Calculated properties

| crystal | space group | theory | result |
|---|---|---|---|
| monoclinic Ge2 Ni1 Y2 | C2/m | r2SCAN | net magnetic moment μ 0.12 μB per atom |
| trigonal Co2 Fe7 | P-3m1 | r2SCAN | compression modulus 195 GPa |